DFT results

With r2SCAN+rVV10 shifted to the HSE06 gap, we obtain for FrLiMgS2 (space group I-4m2) a refractive index at 589 nm (E ⊥ c) of 2.05 and a RI at 589 nm (along c) of 2.04.
With r2SCAN+rVV10, we obtain for LaI4 (space group P-1) a theoretical band gap of 1.9 eV.
Calculations on CaHAt<sub>2</sub> (space group P-1, #2) with r2SCAN+rVV10 yield an in-plane electron mass of 0.66 m₀, a density-of-states mass of conduction electrons of 2.2 m₀, a 300 K effective density of conduction-band states N<sub>C</sub> of 8.4e+19 cm⁻³, a gap to the next-higher conduction band of 0.01 eV, a m<sub>h</sub>* of 1.4 m₀ and an in-plane hole effective mass m*<sub>h</sub>,∥ of 1.1 m₀.
With r2SCAN+rVV10, we obtain for InAgSeS (space group I2<sub>1</sub>2<sub>1</sub>2<sub>1</sub>, #24) a density-of-states mass of conduction electrons of 0.10 m₀, a 300 K effective density of conduction-band states N<sub>C</sub> of 8.3e+17 cm⁻³, a gap to the next-higher conduction band of 2.16 eV, a m<sub>h</sub>* of 0.69 m₀, a valence-band density-of-states effective mass of 0.80 m₀ and an effective density of states in the valence band at 300 K of 1.8e+19 cm⁻³.
Calculations on Ca3Fe4P4 (space group I-43m) with r2SCAN yield a mean net atomic charge of Ca from Bader analysis of 1.38 e, a mean net atomic charge of Fe from Bader analysis of 0.31 e and a mean net atomic charge of P from Bader analysis of -1.35 e.
Calculations on Ta<sub>3</sub>CS<sub>3</sub> (space group P2<sub>1</sub>/m, #11) with r2SCAN yield an unscreened Drude plasma energy of 2.97 eV, a lowest principal unscreened plasma frequency of 1.17 eV, a ħω of the lowest plasmon of 22.47 eV, an α<sub>s</sub> (opaque sample) of 52 %, a T<sub>vis</sub> of a 10 nm film of 25 % and a width of the hyperbolic frequency range of 0.64 eV.
Calculations on Co<sub>2</sub>MnTi (space group P4/mmm, #123) with r2SCAN yield a density of states at the Fermi level of 0.22 per eV per atom.
Calculations on InCa<sub>3</sub>Na<sub>3</sub>P<sub>4</sub> (space group P6<sub>3</sub>mc, #186) with r2SCAN shifted to the HSE06 gap yield a theoretical absorption threshold measured from the band-gap energy of 0.27 eV, a direct absorption onset at α = 10 μm⁻¹ of 2.91 eV, a direct optical absorption coefficient α at λ = 589 nm of 1.6 per μm and an ideal solar cell efficiency η (thickness L = 0.5 μm, direct absorption) of 21.4 %.